Calculated properties

When amorphous Fe0.6Co0.27Ta0.07B0.06 alloy is calculated with r²SCAN (remark: a learned potential made the glass), the harmonic heat capacity (100 K) is 0.209 J/(g K), the harmonic heat capacity (150 K) is 0.284 J/(g K), the harmonic heat capacity (200 K) is 0.324 J/(g K), the harmonic heat capacity (250 K) is 0.346 J/(g K), the harmonic heat capacity (300 K) is 0.360 J/(g K) and the harmonic heat capacity (400 K) is 0.375 J/(g K).
We ran r2SCAN+rVV10 on a-Ge0.12Sb0.19Se0.69 (remark: a learned potential made the glass) and found that its harmonic heat capacity (500 K) is 0.284 J/(g K) and its harmonic heat capacity (600 K) is 0.285 J/(g K).
We ran r2SCAN+rVV10 on a-AlScOxNy (Al:Sc = 90:10, O:N = 73:27) (remark: a learned potential made the glass) and found that its Cahill-Pohl minimum thermal conductivity at 300 K is 1.4 W/(m K), its Cahill-Pohl minimum thermal conductivity at high temperature is 2.0 W/(m K), its longitudinal speed of sound is 8.33 km/s and its transverse speed of sound is 4.57 km/s.
When a substitutional Ce impurity at the Al site in a-Al–Hf–O (25 at.% Al, 12.5 at.% Hf and 62.5 at.% O) (site-mean value, Fermi energy at the valence band edge, chemical potentials from face-centered cubic cerium and face-centered cubic aluminum) is calculated with r²SCAN (remark: the same calculation in HSE06 failed its lab check; a learned potential made the glass; a lower structure may be missing), the formation energy (charge 0) is 0.47 eV and the formation energy (charge -1) is 4.55 eV.
We ran HSE06 on the Al vacancy in a-Al–N–O (42.9 at.% Al, 14.3 at.% N and 42.9 at.% O) (remark: this method failed its lab check in oxides; a learned potential made the glass) and found that its standard deviation over sites of the transition level above valence band (-1/-2) is 0.82 eV, its standard deviation over sites of the transition level above valence band (-2/-3) is 0.30 eV and its standard deviation over sites of the transition level above valence band (-1/-3) is 0.54 eV.
We ran r2SCAN with HSE06's shift on a-Ge0.35Se0.65 (remark: a learned potential made the glass) and found that its refractive index at 1550 nm is 2.540.
When amorphous Co0.75Ni0.05B0.2 alloy is calculated with r²SCAN (remark: a learned potential made the glass; this method failed its lab check), the vibrational thermal conductivity at 300 K is 0.95 W/(m K).
When a-Ge0.28As0.25Se0.26S0.21 is calculated with r2SCAN with HSE06's shift (remark: a learned potential made the glass; this method failed a lab check: Tauc gap, between like materials), the computed Tauc gap is 1.281 eV.